Computed values

BaMg3C4N8 [R-3m]
functional: r2SCAN meta-GGA
remark: doubtful: the cell and its end members may not have kept one structure
MgCN$_{2}$–BaCN$_{2}$ mixing energy (R$\bar{3}$m endmembers as reference): 116.6 meV per atom